Calculated properties

- Ruddlesden–Popper Ti$_2$Sr$_3$O$_7$: r²SCAN maximum polar LO phonon wavenumber 742 cm⁻¹
- BaGeSi$_3$O$_9$ (P$\bar{6}$c2): r²SCAN maximum polar LO phonon wavenumber 1118 cm⁻¹
- Mo$_3$Se$_2$S$_4$ (P$\bar{6}$m2): r2SCAN and r2SCAN+rVV10 maximum polar LO phonon wavenumber 465 cm⁻¹
- Ca$_6$SeS$_5$ (C2/m): r²SCAN maximum polar LO phonon wavenumber 339 cm⁻¹
- CmCl3 (P63/m): r2SCAN and HSE06 maximum polar LO phonon wavenumber 231 cm⁻¹
- MoV$_2$CrO$_6$ (R3): r2SCAN+U and HSE06 maximum polar LO phonon wavenumber 701 cm⁻¹
- Cr$_2$Ag$_2$O$_7$ (P$\bar{1}$): r²SCAN maximum polar LO phonon wavenumber 998 cm⁻¹
- Tl$_2$Co(H$_2$P$_2$O$_7$)$_2$·2H$_2$O (P$\bar{1}$): r2SCAN+U and HSE06 maximum polar LO phonon wavenumber 3438 cm⁻¹
- SrAlO$_4$B (Pccn): r²SCAN maximum polar LO phonon wavenumber 1411 cm⁻¹
- zinc-blende BeS: r²SCAN maximum polar LO phonon wavenumber 674 cm⁻¹
- YSbSe3 (P21/m): r2SCAN and r2SCAN+rVV10 maximum polar LO phonon wavenumber 230 cm⁻¹
- Ca$_4$GeSe$_5$ (I4): r2SCAN and r2SCAN+rVV10 maximum polar LO phonon wavenumber 259 cm⁻¹
- Zn2NI (Pnma): r²SCAN maximum polar LO phonon wavenumber 720 cm⁻¹
- AuCaSrSb (F$\bar{4}$3m): r2SCAN and r2SCAN+rVV10 maximum polar LO phonon wavenumber 169 cm⁻¹
- SnZrBa$_2$O$_6$ (Fm$\bar{3}$m): r²SCAN maximum polar LO phonon wavenumber 703 cm⁻¹
- La2P3N7 (C2/c): r²SCAN maximum polar LO phonon wavenumber 1164 cm⁻¹
- In$_2$BiSe$_4$ (P4/nnc): r2SCAN and r2SCAN+rVV10 maximum polar LO phonon wavenumber 245 cm⁻¹
- cubic Y2O3 (Ia-3): r²SCAN maximum polar LO phonon wavenumber 620 cm⁻¹
- AgReO4 (I41/a): r²SCAN maximum polar LO phonon wavenumber 935 cm⁻¹
- Ag2MnF6 (C2/m): r2SCAN+U and HSE06 (remark: has imaginary modes) maximum polar LO phonon wavenumber 663 cm⁻¹
- BeP$_2$ (P4$_1$2$_1$2): r²SCAN maximum polar LO phonon wavenumber 628 cm⁻¹
- α-CsHF$_2$: r²SCAN maximum polar LO phonon wavenumber 1602 cm⁻¹
- RhAuO$_2$ (P6$_3$/mmc): r²SCAN maximum polar LO phonon wavenumber 668 cm⁻¹
- PtAgPS$_2$ (Cmc2$_1$): r²SCAN maximum polar LO phonon wavenumber 520 cm⁻¹
- SrGaO$_4$B (Pccn): r²SCAN maximum polar LO phonon wavenumber 1372 cm⁻¹
- ordered Sc$_{0.125}$Al$_{0.875}$N (Cm): r²SCAN maximum polar LO phonon wavenumber 894 cm⁻¹
- CuKO (I4/mmm): r²SCAN maximum polar LO phonon wavenumber 639 cm⁻¹
- CrAlS$_3$ (Cmc2$_1$): r2SCAN+rVV10 and PBEsol+U maximum polar LO phonon wavenumber 543 cm⁻¹
- NbKS$_2$ (P6$_3$/mmc): r²SCAN maximum polar LO phonon wavenumber 410 cm⁻¹
- CsFe$_3$Se$_2$O$_6$F$_6$ (P$\bar{3}$m1): r2SCAN+U and HSE06 maximum polar LO phonon wavenumber 840 cm⁻¹
- CrBiAsO$_6$ (C2): r2SCAN+U and HSE06 maximum polar LO phonon wavenumber 758 cm⁻¹
- Gd2Be2GeO7 (P-421m): r2SCAN and HSE06 maximum polar LO phonon wavenumber 1019 cm⁻¹